Calculated properties

With HSE, we obtain for barium manganese oxide (Ba₂Mn₂O₅) in Pbam, orthorhombic a calculated E_g^dir of 2.97 eV.
With r2SCAN+U, we obtain for FeLiGeO₄ in Imma, orthorhombic a calculated E_g^dir of 1.95 eV.
Calculations on NaU3O8 in P-62m with r2SCAN+U yield a calculated E_g^dir of 1.87 eV and a bandgap calculated with spin–orbit coupling (SOC) of 1.54 eV.
With HSE, we obtain for RbAsCl₆ in F-43m, cubic a calculated E_g^dir of 1.85 eV and a bandgap calculated with spin–orbit coupling (SOC) of 1.83 eV.
Calculations on rubidium magnesium plutonium chloride (RbMgPuCl₆) in P-31c, trigonal with r2SCAN+U yield a calculated E_g^dir of 2.01 eV and a bandgap calculated with spin–orbit coupling (SOC) of 1.87 eV.
Calculations on C₆H₇Cl₂N in P-1, triclinic with HSE yield a calculated E_g^dir of 3.78 eV and a bandgap calculated with spin–orbit coupling (SOC) of 3.76 eV.
With HSE, we obtain for Hg₂Tl₅I₄Br₅ in I4/mcm, tetragonal a calculated E_g^dir of 2.83 eV, a bandgap calculated with spin–orbit coupling (SOC) of 2.64 eV and a calculated minimum vertical band gap in the presence of SOC of 2.67 eV.
Calculations on lithium strontium copper arsenide (LiSr₂CuAs₂) in P-6m2, hexagonal with r²SCAN yield a calculated E_g^dir of 0.86 eV.
Calculations on V₂Eu₃O₃S₄ in P6₃, hexagonal with HSE yield a calculated E_g^dir of 0.67 eV.
Calculations on ordered BaHf₀.₅Ti₀.₅N₂ in P4mm, tetragonal with HSE yield a calculated E_g^dir of 1.98 eV, a bandgap calculated with spin–orbit coupling (SOC) of 1.87 eV and a calculated minimum vertical band gap in the presence of SOC of 1.87 eV.
Calculations on C₅H₅BO₄ in P2₁/c, monoclinic with HSE yield a calculated E_g^dir of 3.50 eV and a bandgap calculated with spin–orbit coupling (SOC) of 3.50 eV.
Calculations on ordered RbI₀.₂₅Br₀.₇₅ in I4/mmm, tetragonal with HSE yield a calculated E_g^dir of 5.21 eV, a bandgap calculated with spin–orbit coupling (SOC) of 4.92 eV and a calculated minimum vertical band gap in the presence of SOC of 4.92 eV.